Calculated properties

At the DFT-r2SCAN level, Y<sub>4</sub>PdAl (F-43m) shows a reflectance at 450 nm of 55 %, a reflectance at 550 nm of 54 %, a reflectance at 633 nm of 56 % and a reflectance at 650 nm of 56 %.
At the r2SCAN+rVV10 level, Li<sub>2</sub>Ba<sub>4</sub>Cd<sub>3</sub>P<sub>6</sub> (Cmcm) shows an elastic stiffness C11 of 105 GPa, an elastic stiffness C12 of 32.8 GPa, an elastic stiffness C13 of 28.9 GPa, an elastic stiffness C22 of 91.3 GPa, an elastic stiffness C23 of 22.6 GPa and an elastic stiffness C33 of 98.2 GPa.
At the DFT-HSE06 level, RbH<sub>2</sub>I (Pmmn) shows a theoretical band-gap energy of 5.59 eV.
According to r2SCAN+rVV10, RbPoS<sub>3</sub> (P-1) has an electron density-of-states effective mass of 1.2 m0, an effective density of states at the conduction band edge at 300 K of 3.2e+19 cm^-3, a gap to the next-higher conduction band of 0.87 eV, an effective hole mass of 5.2 m0, a hole DOS effective mass of 8.9 m0 and a valence band effective density of states N<sub>v</sub> at 300 K of 6.7e+20 cm^-3.
According to DFT-r2SCAN, V<sub>2</sub>Fe<sub>3</sub>Al<sub>3</sub> (Immm) has a formation energy from the elements of -0.22 eV atom⁻¹.
At the DFT-r2SCAN level, YNi<sub>2</sub>Sb (P6<sub>3</sub>/mmc) shows a real relative permittivity (n² − k²) at 633 nm of 2.2 and an Im(ε) at 633 nm of 11.
At the r2SCAN+U level, delafossite CoPdO<sub>2</sub> (R-3m) shows a reflectance at 450 nm of 40 %, a reflectance at 550 nm of 33 %, a reflectance at 633 nm of 35 % and a reflectance at 650 nm of 36 %.
According to r2SCAN+rVV10, Hg(ClO<sub>4</sub>)<sub>2</sub>·6H<sub>2</sub>O (P-3m1) has a V<sub>zz</sub>(H) of 3.97 ×10²¹ V/m², a (V<sub>xx</sub> − V<sub>yy</sub>)/V<sub>zz</sub> at the H site of 0.11, a H quadrupolar coupling magnitude of 0.274 MHz, a highest zero-field quadrupole resonance frequency of the H nuclei of 0.213 MHz, a V<sub>zz</sub>(Cl) of -0.192 ×10²¹ V/m² and a (V<sub>xx</sub> − V<sub>yy</sub>)/V<sub>zz</sub> at the Cl site of 0.00.
According to DFT-r2SCAN, NaFeNbSe<sub>3</sub> (P2<sub>1</sub>/m) has a Pugh's ductility index (B/G) of 1.76, a v<sub>l</sub> of 3.73 km/s, a transverse sound velocity of 2.12 km/s, an average acoustic velocity of 2.36 km/s, a θ<sub>D</sub> of 254 K and a minimal lattice thermal conductivity (k<sub>min</sub>) of 0.58 W/m-K.
At the r2SCAN+rVV10 level, C12H6F2N2O4Zn (Fdd2) shows an energy above the convex hull of 281 meV atom⁻¹, a cohesive energy of 5.33 eV atom⁻¹ and a crystallographic density D<sub>x</sub> of 2.01 g/cc.
At the r2SCAN+rVV10 level, Y<sub>4</sub>SnSb<sub>3</sub> (Pm-3m) shows a bare intraband plasma frequency ħω_p of 3.17 eV, a first (lowest) plasmon energy of 14.72 eV, an absorptance averaged over the solar spectrum in the opaque limit of 59 %, a visible light transmittance of a 10 nm film of 45 % and an average interband ε₂ between 800 and 2500 nm of 17.
According to DFT-r2SCAN, Cs<sub>2</sub>CdSnF<sub>6</sub> (P4/mmm) has an electron density-of-states effective mass of 0.54 m0, an effective density of states at the conduction band edge at 300 K of 9.9e+18 cm^-3, a gap to the next-higher conduction band of 2.83 eV, an effective hole mass of 0.45 m0, a hole DOS effective mass of 0.71 m0 and a valence band effective density of states N<sub>v</sub> at 300 K of 1.5e+19 cm^-3.
According to DFT-r2SCAN, Ni<sub>2</sub>Pd<sub>4</sub>Cu<sub>3</sub> (C2/m) has a magnetic moment of 0.25 Bohr magnetons per atom.
According to DFT-r2SCAN, La<sub>3</sub>Ag<sub>4</sub>Au<sub>2</sub> (C2/m) has an elastic stiffness C46 of 2.8 GPa.
According to DFT-HSE06, Rb2NaLaBr6 (P21/c) has a theoretical band-gap energy of 5.84 eV.
According to DFT-r2SCAN, La2GeWO8 (I-4) (remark: elastically unstable) has an elastic stiffness C11 of 181 GPa, an elastic stiffness C12 of 142 GPa, an elastic stiffness C13 of 92.4 GPa, an elastic stiffness C33 of 188 GPa, an elastic stiffness C44 of 17.4 GPa and an elastic stiffness C66 of 17.9 GPa.
At the DFT-r2SCAN level, FeNi<sub>5</sub>Zn<sub>4</sub> (P4/mmm) shows an average atomic basin volume of iron from Bader analysis of 10.6 Å^3, an average atomic basin volume of nickel from Bader analysis of 12.0 Å^3 and an average atomic basin volume of zinc from Bader analysis of 11.2 Å^3.
At the DFT-r2SCAN level, Nb<sub>2</sub>RhSi<sub>2</sub> (P4/mbm) shows a Fermi-level DOS projected onto Nb 4d orbitals (per eV per Nb atom) of 1.08, a Fermi-level DOS projected onto Rh 4d orbitals (per eV per Rh atom) of 0.64 and a Fermi-level DOS projected onto Si 3p orbitals (per eV per Si atom) of 0.046.
According to DFT-r2SCAN, MnRh<sub>5</sub>Se<sub>8</sub> (F-43m) has a Curie temperature T<sub>C</sub> of 463 K, a T<sub>MFA</sub> of 543 K, an asymptotic Curie temperature of -255 K and a magnon bandwidth of 128 meV.
According to DFT-r2SCAN, V<sub>4</sub>CrRu (Cmmm) has an absorptive part of the interband relative permittivity at 3 eV of 31 and an absorptive part of the interband relative permittivity at 5 eV of 11.
At the DFT-r2SCAN level, NbIr<sub>5</sub> (Cmmm) shows a Fermi-level DOS projected onto Nb 4d orbitals (per eV per Nb atom) of 0.21 and a Fermi-level DOS projected onto Ir 5d orbitals (per eV per Ir atom) of 0.58.
According to DFT-r2SCAN, MgIn<sub>2</sub>Ge (P4/mmm) has a worst-axis ρ<sub>0λ</sub> of 8.64 ×10⁻¹⁶ Ω m².
According to DFT-r2SCAN, Cs<sub>2</sub>Gd<sub>4</sub>Cu<sub>4</sub>S<sub>9</sub> (C2/m) has a distance between the nearest copper and sulfur atoms of 2.27 angstrom, a distance between the nearest gadolinium and sulfur atoms of 2.73 angstrom and a distance between the nearest cesium and sulfur atoms of 3.35 angstrom.
At the DFT-r2SCAN level, Ba<sub>5</sub>InGe<sub>2</sub> (I4/mcm) shows a volume per atom of 41.3 Å³ per atom.
According to DFT-r2SCAN, Ca<sub>3</sub>Pt<sub>2</sub> (R-3) has a volume-specific absorption cross-section σ<sub>abs</sub>/V of a small sphere in H₂O (400–700 nm) of 25 μm²/μm³ and a volume-specific absorption cross-section σ<sub>abs</sub>/V of a small sphere in H₂O (700–1350 nm) of 7.7 μm²/μm³.
According to r2SCAN+rVV10, PaS<sub>2</sub>I (Pmmn) has an in-plane electron effective mass of 2.7 m0, an electron density-of-states effective mass of 10 m0, an effective density of states at the conduction band edge at 300 K of 7.9e+20 cm^-3, a gap to the next-higher conduction band of 0.00 eV, an effective hole mass of 1.2 m0 and an in-plane m<sub>h</sub>* of 0.83 m0.
According to DFT-r2SCAN, SrNb<sub>2</sub>As<sub>2</sub> (I4/mmm) has an average atomic basin volume of strontium from Bader analysis of 19.3 Å^3, an average atomic basin volume of niobium from Bader analysis of 17.6 Å^3 and an average atomic basin volume of arsenic from Bader analysis of 28.3 Å^3.
At the DFT-r2SCAN level, Ni<sub>2</sub>Ru<sub>3</sub>Rh<sub>6</sub> (P-1) shows an average Bader charge of Ni of 0.15 e, an average Bader charge of Ru of 0.13 e and an average Bader charge of Rh of -0.12 e.
At the r2SCAN+U level, Na<sub>4</sub>CoO<sub>4</sub> (P-1) shows a magnetic moment of 0.00 Bohr magnetons per atom.
According to DFT-r2SCAN, Nb<sub>4</sub>B<sub>3</sub>C<sub>2</sub> (Cmcm) has a rigidity modulus of 208 GPa, a Young's modulus of 505 GPa, a Poisson coefficient of 0.21, a crystallographic density D<sub>x</sub> of 7.42 g/cc, a modulus of hydrostatic compression of 295 GPa and a universal anisotropy index A^U of 0.11.
At the r2SCAN+rVV10 shifted to the HSE06 gap level, Fr<sub>2</sub>NbSCl<sub>5</sub> (I4mm) shows a long-wavelength index of refraction of 1.96, an ion-clamped dielectric constant of 3.83, an index of refraction at 589 nm of 2.04, a long-wavelength refractive-index anisotropy of 0.173, a birefringence value (Δn) at λ = 589 nm of 0.231 and a ν<sub>d</sub> of 14.
According to r2SCAN+rVV10, CsCuMgS<sub>2</sub> (Cmme) has a VB1–VB2 splitting of 0.31 eV.